DFT results

According to LDA, a two-dimensional crystal of hafnium disulfide has a mean 2D Young's modulus of 83.64 N/m.